First-principles data

Compound, Space group, System, Theory, Remark, Magnetic moment [μB per atom]
CrFePtPd, Pmm2, +1.12% shear strain between [001] and [010], r2SCAN, -, 0.0
Sr3MnSi5O14, P321, -, PBE+U, -, 0.2
BaMnAsCl, Cm, +2.4% biaxial strain in the (001) plane, HSE06, -, 0.0
Co₂RhAl, Immm, -, PBEsol, -, 0.9
Fe₅CdO₈, F4̄3m, at 3 GPa, LDA, -, 0.9
Ba2SnMnO6, P4/mmm, -, AM05, not the ground state, 0.3
vanadium dioxide(B), -, +1.8% shear strain between [010] and [001], PBEsol, -, 0.3
LiSr₂CoN₂, P4₂/mnm, spins alternating (001) planes, LDA, -, 0.0
MgNi2-type TiCo₂, -, +1% uniaxial strain along [0001], PBEsol, -, 0.2
Zr2FeBiTe2, P-4m2, -1.5% biaxial strain in the (001) plane, PBEsol, -, 0.3
Ti₃CoSi₄, Pmmm, at 16 GPa, PBE, -, 0.1
CoNiSi₂, Pmm2, -, PBE, -, 0.1
Ba₂LuVO₆, Fm3̄m, -, r2SCAN, -, 0.0
Cu₂ZnPbO₄, P3̄m1, -, revTPSS, -, 0.1
LuVHg, Fmm2, "-3% biaxial strain in the (010) plane, other dimensions held", vdW-DF-cx, -, 0.0
RhCo, Fd-3m, -, PBE, -, 1.1
Eu2Pd7P4, Pmn21, -, PBE+U, -, 0.0
Rb3PbMn2F9, P4/mmm, -, r2SCAN, -, 0.0
MnZn, Pm3̄m, +1% biaxial strain in the (110) plane, PBE, -, 1.4
Pd₂CoNiO₄, P2/m, -1.5% uniaxial strain along [001], LDA, -, 0.1
HgMnSSe, R3m, on the lattice of CdMnSSe, PBEsol, -, 0.9
Li₂Fe₂PAs, P4mm, spins alternating (110) planes, PBEsol, -, 0.0
manganese mononitride (MnN), P6₃mc, -, PBEsol, -, 0.6
RuAg, Cmmm, -, PBEsol, doubtful, 0.3